Simulation summary

transition-state theory with Eckart tunneling on PBE0-D3(BJ)//ωB97X-D3(BJ) run on vapor-phase abstraction reaction of Sn(CH3)4 with chlorine atoms producing Sn(CH2)(CH3)3 and HCl finished: log10 of the rate constant in cm³ molecule⁻¹ s⁻¹ (100 °C, high-pressure limit) = -9.4, log10 of the rate constant in cm³ molecule⁻¹ s⁻¹ (200 °C, high-pressure limit) = -9.3, log10 of the rate constant in cm³ molecule⁻¹ s⁻¹ (300 °C, high-pressure limit) = -9.3, log10 of the rate constant in cm³ molecule⁻¹ s⁻¹ (400 °C, high-pressure limit) = -9.3
transition-state theory with Eckart tunneling on r2SCAN-D4//ωB97X-D3(BJ) run on gas-phase insertion Ti(N(CH3)2)2Cl2 + SiF2 → Ti(N(CH3)2)2(SiClF2)Cl (remark: the same calculation in ωB97M-V missed its lab check on rates; a lower saddle may exist; overstated, as the saddle lies below the reactants; may be far slower at low pressure) finished: log10 of the rate constant in cm³ molecule⁻¹ s⁻¹ (100 °C, high-pressure limit) = -11.0, log10 of the rate constant in cm³ molecule⁻¹ s⁻¹ (200 °C, high-pressure limit) = -11.9, log10 of the rate constant in cm³ molecule⁻¹ s⁻¹ (300 °C, high-pressure limit) = -12.5, log10 of the rate constant in cm³ molecule⁻¹ s⁻¹ (400 °C, high-pressure limit) = -12.8
transition-state theory with Eckart tunneling on r2SCAN-D4//ωB97X-D3(BJ) run on gas-phase protolysis SiH(N(CH3)2)3 + CH3OH → Si(N(CH3)2)3(OCH3) + H2 (remark: the same calculation in ωB97M-V missed its lab check on rates) finished: log10 of the rate constant in cm³ molecule⁻¹ s⁻¹ (100 °C, high-pressure limit) = -31.3, log10 of the rate constant in cm³ molecule⁻¹ s⁻¹ (200 °C, high-pressure limit) = -27.9, log10 of the rate constant in cm³ molecule⁻¹ s⁻¹ (300 °C, high-pressure limit) = -25.6, log10 of the rate constant in cm³ molecule⁻¹ s⁻¹ (400 °C, high-pressure limit) = -24.0
transition-state theory with Eckart tunneling on CCSD(T)//ωB97X-D3(BJ) run on protonolysis reaction Ta(CH3)Cl4(g) + HCl(g) → TaCl5(g) + CH4(g) (remark: the same calculation in ωB97M-V missed its lab check on rates; its basis overbinds saddles with such heavy atoms, so the barrier is probably too low) finished: log10 of the rate constant in cm³ molecule⁻¹ s⁻¹ (100 °C, high-pressure limit) = -18.4, log10 of the rate constant in cm³ molecule⁻¹ s⁻¹ (200 °C, high-pressure limit) = -17.4, log10 of the rate constant in cm³ molecule⁻¹ s⁻¹ (300 °C, high-pressure limit) = -16.6, log10 of the rate constant in cm³ molecule⁻¹ s⁻¹ (400 °C, high-pressure limit) = -16.1
transition-state theory with Eckart tunneling on PBE0-D3(BJ)//ωB97X-D3(BJ) run on bimolecular gas-phase exchange WF6 + GeH4 → WHF5 + GeH3F (remark: not checked against measurements) finished: log10 of the rate constant in cm³ molecule⁻¹ s⁻¹ (100 °C, high-pressure limit) = -32.3, log10 of the rate constant in cm³ molecule⁻¹ s⁻¹ (200 °C, high-pressure limit) = -28.1, log10 of the rate constant in cm³ molecule⁻¹ s⁻¹ (300 °C, high-pressure limit) = -25.4, log10 of the rate constant in cm³ molecule⁻¹ s⁻¹ (400 °C, high-pressure limit) = -23.5
transition-state theory with Eckart tunneling on r2SCAN-D4//ωB97X-D3(BJ) run on gas-phase abstraction Ru(acac)3 + OH → Ru(CH3C(O)CHC(CH2)O)(acac)2 + H2O, acac: acetylacetonate (remark: not checked against measurements; overstated, as the saddle lies below the reactants) finished: log10 of the rate constant in cm³ molecule⁻¹ s⁻¹ (100 °C, high-pressure limit) = -9.3, log10 of the rate constant in cm³ molecule⁻¹ s⁻¹ (200 °C, high-pressure limit) = -9.3, log10 of the rate constant in cm³ molecule⁻¹ s⁻¹ (300 °C, high-pressure limit) = -9.7, log10 of the rate constant in cm³ molecule⁻¹ s⁻¹ (400 °C, high-pressure limit) = -10.1
transition-state theory with Eckart tunneling on ωB97M-V//ωB97X-D3(BJ) run on the gas-phase ligand exchange Al(CH3)2Cl + BCl3 → Al(CH3)Cl2 + BCl2CH3 (remark: not checked against measurements) finished: log10 of the rate constant in cm³ molecule⁻¹ s⁻¹ (100 °C, high-pressure limit) = -17.1, log10 of the rate constant in cm³ molecule⁻¹ s⁻¹ (200 °C, high-pressure limit) = -16.6, log10 of the rate constant in cm³ molecule⁻¹ s⁻¹ (300 °C, high-pressure limit) = -16.3, log10 of the rate constant in cm³ molecule⁻¹ s⁻¹ (400 °C, high-pressure limit) = -16.0
transition-state theory with Eckart tunneling on r2SCAN-D4//ωB97X-D3(BJ) run on bimolecular gas-phase exchange MoOF4 + Al(C2H5)3 → MoO(C2H5)F3 + Al(C2H5)2F (remark: not checked against measurements; overstated, as the saddle lies below the reactants) finished: log10 of the rate constant in cm³ molecule⁻¹ s⁻¹ (100 °C, high-pressure limit) = -9.6, log10 of the rate constant in cm³ molecule⁻¹ s⁻¹ (200 °C, high-pressure limit) = -9.8, log10 of the rate constant in cm³ molecule⁻¹ s⁻¹ (300 °C, high-pressure limit) = -10.4, log10 of the rate constant in cm³ molecule⁻¹ s⁻¹ (400 °C, high-pressure limit) = -11.0
transition-state theory with Eckart tunneling on CCSD(T)//ωB97X-D3(BJ) run on protonolysis reaction GeHI3(g) + HI(g) → GeI4(g) + H2(g) (remark: the same calculation in ωB97M-V missed its lab check on rates; its basis overbinds saddles with such heavy atoms, so the barrier is probably too low) finished: log10 of the rate constant in cm³ molecule⁻¹ s⁻¹ (100 °C, high-pressure limit) = -38.5, log10 of the rate constant in cm³ molecule⁻¹ s⁻¹ (200 °C, high-pressure limit) = -33.2, log10 of the rate constant in cm³ molecule⁻¹ s⁻¹ (300 °C, high-pressure limit) = -29.7, log10 of the rate constant in cm³ molecule⁻¹ s⁻¹ (400 °C, high-pressure limit) = -27.3
transition-state theory with Eckart tunneling on PBE0-D3(BJ)//ωB97X-D3(BJ) run on the gas-phase protolysis Ti(N(CH3)2)4 + (CH3)3CNH2 → Ti((CH3)3CNH)(N(CH3)2)3 + HN(CH3)2 (remark: the same calculation in ωB97M-V missed its lab check on rates) finished: log10 of the rate constant in cm³ molecule⁻¹ s⁻¹ (100 °C, high-pressure limit) = -22.7, log10 of the rate constant in cm³ molecule⁻¹ s⁻¹ (200 °C, high-pressure limit) = -21.4, log10 of the rate constant in cm³ molecule⁻¹ s⁻¹ (300 °C, high-pressure limit) = -20.5, log10 of the rate constant in cm³ molecule⁻¹ s⁻¹ (400 °C, high-pressure limit) = -19.8
transition-state theory with Eckart tunneling on ωB97M-V//ωB97X-D3(BJ) run on protonolysis reaction SiCl3CH3(g) + HCl(g) → SiCl4(g) + CH4(g) (remark: this method missed its lab check on rates) finished: log10 of the rate constant in cm³ molecule⁻¹ s⁻¹ (100 °C, high-pressure limit) = -43.8, log10 of the rate constant in cm³ molecule⁻¹ s⁻¹ (200 °C, high-pressure limit) = -37.4, log10 of the rate constant in cm³ molecule⁻¹ s⁻¹ (300 °C, high-pressure limit) = -33.2, log10 of the rate constant in cm³ molecule⁻¹ s⁻¹ (400 °C, high-pressure limit) = -30.2
transition-state theory with Eckart tunneling on ωB97M-V//ωB97X-D3(BJ) (ωB97X-V for some structures) run on gas-phase addition Mo((CH3)3CN)2Cl2 + N2H4 → Mo((CH3)3CNH)((CH3)3CN)(NH2NH)Cl2 (remark: not checked against measurements; may be far slower at low pressure) finished: log10 of the rate constant in cm³ molecule⁻¹ s⁻¹ (100 °C, high-pressure limit) = -23.4, log10 of the rate constant in cm³ molecule⁻¹ s⁻¹ (200 °C, high-pressure limit) = -21.9, log10 of the rate constant in cm³ molecule⁻¹ s⁻¹ (300 °C, high-pressure limit) = -20.8, log10 of the rate constant in cm³ molecule⁻¹ s⁻¹ (400 °C, high-pressure limit) = -20.0
transition-state theory with Eckart tunneling on PBE0-D3(BJ)//ωB97X-D3(BJ) run on gas-phase protonolysis WOCl4 + CH3CH(CH3)OH → WO(CH3CH(CH3)O)Cl3 + HCl (remark: the same calculation in ωB97M-V missed its lab check on rates; overstated, as the saddle lies below the reactants) finished: log10 of the rate constant in cm³ molecule⁻¹ s⁻¹ (100 °C, high-pressure limit) = -13.5, log10 of the rate constant in cm³ molecule⁻¹ s⁻¹ (200 °C, high-pressure limit) = -13.9, log10 of the rate constant in cm³ molecule⁻¹ s⁻¹ (300 °C, high-pressure limit) = -14.1, log10 of the rate constant in cm³ molecule⁻¹ s⁻¹ (400 °C, high-pressure limit) = -14.2
transition-state theory with Eckart tunneling on PBE0-D3(BJ)//ωB97X-D3(BJ) run on gas-phase ligand exchange Ni(tmeda)Cl2 + SiH2I2 → Ni(tmeda)ClI + SiH2ClI, tmeda: tetramethylethylenediamine (remark: not checked against measurements) finished: log10 of the rate constant in cm³ molecule⁻¹ s⁻¹ (100 °C, high-pressure limit) = -20.8, log10 of the rate constant in cm³ molecule⁻¹ s⁻¹ (200 °C, high-pressure limit) = -20.0, log10 of the rate constant in cm³ molecule⁻¹ s⁻¹ (300 °C, high-pressure limit) = -19.4, log10 of the rate constant in cm³ molecule⁻¹ s⁻¹ (400 °C, high-pressure limit) = -18.9
transition-state theory with Eckart tunneling on PBE0-D3(BJ)//ωB97X-D3(BJ) run on insertion reaction Nb(CH3)3Cl2 + SiF2 → Nb(SiF2CH3)(CH3)2Cl2 in the gas phase (remark: the same calculation in ωB97M-V missed its lab check on rates; overstated, as the saddle lies below the reactants; may be far slower at low pressure) finished: log10 of the rate constant in cm³ molecule⁻¹ s⁻¹ (100 °C, high-pressure limit) = -12.6, log10 of the rate constant in cm³ molecule⁻¹ s⁻¹ (200 °C, high-pressure limit) = -12.8, log10 of the rate constant in cm³ molecule⁻¹ s⁻¹ (300 °C, high-pressure limit) = -12.9, log10 of the rate constant in cm³ molecule⁻¹ s⁻¹ (400 °C, high-pressure limit) = -13.0
transition-state theory with Eckart tunneling on ωB97M-V//ωB97X-D3(BJ) (ωB97X-V for some structures) run on vapor-phase exchange reaction of MoF5 with SiH3N(CH3)2 yielding Mo(N(CH3)2)F4 and SiH3F (remark: not checked against measurements; overstated, as the saddle lies below the reactants) finished: log10 of the rate constant in cm³ molecule⁻¹ s⁻¹ (100 °C, high-pressure limit) = -9.5, log10 of the rate constant in cm³ molecule⁻¹ s⁻¹ (200 °C, high-pressure limit) = -10.0, log10 of the rate constant in cm³ molecule⁻¹ s⁻¹ (300 °C, high-pressure limit) = -11.0, log10 of the rate constant in cm³ molecule⁻¹ s⁻¹ (400 °C, high-pressure limit) = -11.7
transition-state theory with Eckart tunneling on PW6B95-D3(BJ)//ωB97X-D3(BJ) run on bimolecular gas-phase exchange GeCl(CH3)3 + Al(CH3)3 → Ge(CH3)4 + Al(CH3)2Cl (remark: not checked against measurements) finished: log10 of the rate constant in cm³ molecule⁻¹ s⁻¹ (100 °C, high-pressure limit) = -23.4, log10 of the rate constant in cm³ molecule⁻¹ s⁻¹ (200 °C, high-pressure limit) = -21.7, log10 of the rate constant in cm³ molecule⁻¹ s⁻¹ (300 °C, high-pressure limit) = -20.5, log10 of the rate constant in cm³ molecule⁻¹ s⁻¹ (400 °C, high-pressure limit) = -19.6
transition-state theory with Eckart tunneling on CCSD(T)//ωB97X-D3(BJ) run on bimolecular gas-phase exchange SiH2I2 + SiF4 → SiHFI2 + SiHF3 (remark: not checked against measurements; its basis overbinds saddles with such heavy atoms, so the barrier is probably too low) finished: log10 of the rate constant in cm³ molecule⁻¹ s⁻¹ (100 °C, high-pressure limit) = -40.6, log10 of the rate constant in cm³ molecule⁻¹ s⁻¹ (200 °C, high-pressure limit) = -35.1, log10 of the rate constant in cm³ molecule⁻¹ s⁻¹ (300 °C, high-pressure limit) = -31.5, log10 of the rate constant in cm³ molecule⁻¹ s⁻¹ (400 °C, high-pressure limit) = -28.9
transition-state theory with Eckart tunneling on ωB97M-V//ωB97X-D3(BJ) run on bimolecular gas-phase exchange Co(CH2CHCH2)(CO)3 + TiCl4 → CoCl(CO)3 + Ti(CH2CHCH2)Cl3 (remark: not checked against measurements; needs a change of spin, so may be far slower; another path, which needs no crossing of spins, may set the rate) finished: log10 of the rate constant in cm³ molecule⁻¹ s⁻¹ (100 °C, triplet path, high-pressure limit) = -24.9, log10 of the rate constant in cm³ molecule⁻¹ s⁻¹ (200 °C, triplet path, high-pressure limit) = -22.4, log10 of the rate constant in cm³ molecule⁻¹ s⁻¹ (300 °C, triplet path, high-pressure limit) = -20.8, log10 of the rate constant in cm³ molecule⁻¹ s⁻¹ (400 °C, triplet path, high-pressure limit) = -19.6
transition-state theory with Eckart tunneling on r2SCAN-D4//ωB97X-D3(BJ) run on protonolysis reaction SiF4(g) + CH3CH(CH3)OH(g) → SiF3OCH(CH3)2(g) + HF(g) (remark: the same calculation in ωB97M-V missed its lab check on rates) finished: log10 of the rate constant in cm³ molecule⁻¹ s⁻¹ (100 °C, high-pressure limit) = -23.0, log10 of the rate constant in cm³ molecule⁻¹ s⁻¹ (200 °C, high-pressure limit) = -21.3, log10 of the rate constant in cm³ molecule⁻¹ s⁻¹ (300 °C, high-pressure limit) = -20.1, log10 of the rate constant in cm³ molecule⁻¹ s⁻¹ (400 °C, high-pressure limit) = -19.3
transition-state theory with Eckart tunneling on ωB97M-V//ωB97X-D3(BJ) run on bimolecular gas-phase exchange MoOF4 + SiCl4 → MoOClF3 + SiCl3F (remark: not checked against measurements; part of the path wasn't followed, so the barrier may be higher) finished: log10 of the rate constant in cm³ molecule⁻¹ s⁻¹ (100 °C, high-pressure limit) = -25.0, log10 of the rate constant in cm³ molecule⁻¹ s⁻¹ (200 °C, high-pressure limit) = -22.9, log10 of the rate constant in cm³ molecule⁻¹ s⁻¹ (300 °C, high-pressure limit) = -21.4, log10 of the rate constant in cm³ molecule⁻¹ s⁻¹ (400 °C, high-pressure limit) = -20.4
transition-state theory with Eckart tunneling on CCSD(T)//ωB97X-D3(BJ) run on the gas-phase addition MoO2Cl2 + HBr → MoO(OH)BrCl2 (remark: not checked against measurements; may be far slower at low pressure; its basis overbinds saddles with such heavy atoms, so the barrier is probably too low) finished: log10 of the rate constant in cm³ molecule⁻¹ s⁻¹ (100 °C, high-pressure limit) = -22.6, log10 of the rate constant in cm³ molecule⁻¹ s⁻¹ (200 °C, high-pressure limit) = -20.7, log10 of the rate constant in cm³ molecule⁻¹ s⁻¹ (300 °C, high-pressure limit) = -19.4, log10 of the rate constant in cm³ molecule⁻¹ s⁻¹ (400 °C, high-pressure limit) = -18.5
transition-state theory with Eckart tunneling on r2SCAN-D4//ωB97X-D3(BJ) (ωB97X-V for some structures) run on protonolysis reaction WHBr4(g) + H2(g) → WH2Br3(g) + HBr(g) (remark: the same calculation in ωB97M-V missed its lab check on rates; strong spin-orbit coupling is left out) finished: log10 of the rate constant in cm³ molecule⁻¹ s⁻¹ (100 °C, high-pressure limit) = -23.3, log10 of the rate constant in cm³ molecule⁻¹ s⁻¹ (200 °C, high-pressure limit) = -20.8, log10 of the rate constant in cm³ molecule⁻¹ s⁻¹ (300 °C, high-pressure limit) = -19.2, log10 of the rate constant in cm³ molecule⁻¹ s⁻¹ (400 °C, high-pressure limit) = -18.1
transition-state theory with Eckart tunneling on r2SCAN-D4//ωB97X-D3(BJ) run on gas-phase reaction of the precursor Ir(hfac)(CO)2 with the co-reactant SiH4, giving IrH(SiH3)(hfac)(CO)2 by oxidative addition, hfac: hexafluoroacetylacetonate (remark: the same calculation in ωB97M-V missed its lab check on rates; may be far slower at low pressure) finished: log10 of the rate constant in cm³ molecule⁻¹ s⁻¹ (100 °C, high-pressure limit) = -20.0, log10 of the rate constant in cm³ molecule⁻¹ s⁻¹ (200 °C, high-pressure limit) = -18.6, log10 of the rate constant in cm³ molecule⁻¹ s⁻¹ (300 °C, high-pressure limit) = -17.6, log10 of the rate constant in cm³ molecule⁻¹ s⁻¹ (400 °C, high-pressure limit) = -16.9